With HSE, we obtain for O vacancy decorated with 2 H atoms near the amorphous La$_{2}$O$_{3}$/amorphous SiO$_{2}$ interface (1.8 Å into the amorphous La2O3 from interface 1) (remark: one site in one model; this method missed its lab check) an isotropic La-139 hyperfine coupling of the atom with the most spin (charge state +1) of 235.5 MHz.